Computed values

Formula; Space group; Theory; Remark; Result
AsTeSe; #12; r2SCAN with spin–orbit coupling; The undoped crystal's own electrons and holes change the coefficient by 10 μV/K or more up to 10¹⁹ per cm³ at 600 K and up to 10¹⁹ at 900 K, and the second set's often at heavier doping and lower temperature too. Those values hang on the gap, and on giving electrons and holes the same relaxation time. r2SCAN usually makes a gap too narrow. HSE06 gives these bands a gap of 0.43 eV; "conductivity-to-relaxation-time ratio (undoped, most conductive direction, 300 K) 0.031 ×10¹⁸ per Ω m s; conductivity-to-relaxation-time ratio (undoped, most conductive direction, 600 K) 0.63 ×10¹⁸ per Ω m s; conductivity-to-relaxation-time ratio (undoped, most conductive direction, 900 K) 3.1 ×10¹⁸ per Ω m s; undoped electrical conductivity over relaxation time along the second principal axis at 300 K 0.018 ×10¹⁸ per Ω m s; undoped electrical conductivity over relaxation time along the second principal axis at 600 K 0.46 ×10¹⁸ per Ω m s; undoped electrical conductivity over relaxation time along the second principal axis at 900 K 2.3 ×10¹⁸ per Ω m s"
perovskite RhBiO₃; -; r2SCAN with spin–orbit coupling; The undoped crystal's own electrons and holes change the coefficient by 10 μV/K or more up to 10¹⁹ per cm³ at 600 K and up to 10²⁰ at 900 K, and the second set's often at heavier doping and lower temperature too. Those values, of which some even have their sign reversed, hang on the gap, and on giving electrons and holes the same relaxation time. r2SCAN usually makes a gap too narrow. HSE06 gives these bands a gap of 1.65 eV; "undoped electrical conductivity over relaxation time at 300 K 4.7e-05 ×10¹⁸ per Ω m s; undoped electrical conductivity over relaxation time at 600 K 0.044 ×10¹⁸ per Ω m s; undoped electrical conductivity over relaxation time at 900 K 0.53 ×10¹⁸ per Ω m s"